First-principles data

r2SCAN gives ordered Mg₀.₅Zn₀.₅O (R3̄m) a ρ of 5.31 g/cm³, a formation energy with respect to competing phases of 50 meV per atom and a cohesion energy of 4.47 eV atom⁻¹. r²SCANh gives LiMg₆InO₈ (Fm3̄m) a ρ of 4.28 g/cm³ and a formation energy with respect to competing phases of 31 meV per atom. r²SCAN+rVV10 gives SbSiTe₃ (R3̄) a ρ of 5.46 g/cm³, a formation energy with respect to competing phases of -25 meV per atom and a cohesion energy of 3.16 eV atom⁻¹. r²SCAN+rVV10 predicts that As2Se3 (P21) has a ρ of 4.72 g/cm³, a formation energy with respect to competing phases of 12 meV per atom and a cohesion energy of 2.97 eV atom⁻¹. Measurements on As2Se3 (monoclinic, P21/c) find a density of 4.85 g/cm³ (single crystal, 293 K). Measurements on As2Se3 (phase not stated) find a cohesive energy of 2.93 eV per atom (heats of formation). r2SCAN predicts that Ir₂TiAl (I4/mmm) has a ρ of 13.33 g/cm³, a formation energy with respect to competing phases of 73 meV per atom, a cohesion energy of 6.64 eV atom⁻¹ and a N(E_F) of 0.58 per eV per atom. r2SCAN gives GeSb₂Te₄ (Pnma) a ρ of 5.91 g/cm³, a formation energy with respect to competing phases of 44 meV per atom and a cohesion energy of 2.65 eV atom⁻¹. In experiments on GeSb2Te4 (stable, layered, R-3m), the density is 6.467 g/cm³ (calculated from lattice parameters). r²SCAN+rVV10 gives CsK2P (Fm-3m) a ρ of 3.09 g/cm³, a formation energy with respect to competing phases of 1 meV per atom and a cohesion energy of 1.90 eV atom⁻¹. r2SCAN gives Y5Bi3O12 (Im-3m) a ρ of 6.66 g/cm³ and a cohesion energy of 5.93 eV atom⁻¹. r2SCAN predicts that RbCuHfS3 (Cmcm) has a ρ of 5.23 g/cm³, a formation energy with respect to competing phases of -98 meV per atom and a cohesion energy of 4.80 eV atom⁻¹. r2SCAN predicts that TiFe₃ (Fm3̄m) has a ρ of 7.19 g/cm³, a formation energy with respect to competing phases of 47 meV per atom, a cohesion energy of 4.79 eV atom⁻¹ and a N(E_F) of 0.66 per eV per atom. r²SCAN+rVV10 gives ordered Hf₀.₅Zr₀.₅SeS₂ (Pm) a ρ of 5.33 g/cm³, a formation energy with respect to competing phases of 14 meV per atom and a cohesion energy of 5.16 eV atom⁻¹. r2SCAN gives LaGa6 (P4/mmm) a ρ of 6.51 g/cm³, a formation energy with respect to competing phases of 14 meV per atom, a cohesion energy of 3.40 eV atom⁻¹ and a N(E_F) of 0.18 per eV per atom. r2SCAN predicts that Hf₃Ta₇C₆ (R3̄m) has a ρ of 14.28 g/cm³, a formation energy with respect to competing phases of 39 meV per atom, a cohesion energy of 8.31 eV atom⁻¹ and a N(E_F) of 0.25 per eV per atom. r²SCAN+U gives La₂VO₅ (Pnma) a ρ of 5.52 g/cm³ and a formation energy with respect to competing phases of 7 meV per atom. r2SCAN gives Ti₂AlC (P6₃/mmc) a ρ of 4.03 g/cm³, a formation energy with respect to competing phases of 24 meV per atom, a cohesion energy of 5.91 eV atom⁻¹ and a N(E_F) of 0.33 per eV per atom. In experiments on Ti2AlC (211 MAX phase, P63/mmc), the density is 4.1 g/cm³. r2SCAN predicts that Li₆MgU₂O₇N₂ (C2/m) has a ρ of 6.15 g/cm³, a formation energy with respect to competing phases of 60 meV per atom and a cohesion energy of 5.25 eV atom⁻¹.